Computed values

## AlMeCl2 adsorbed on bare cubic TaN(100), distorted, coverage 0.65 per nm², intact
rev-vdW-DF2 results
remark: the thin slab distorts; the surface is metastable, as it has a lower form
shortest bond from adsorbate Cl to surface Ta: 2.62 Å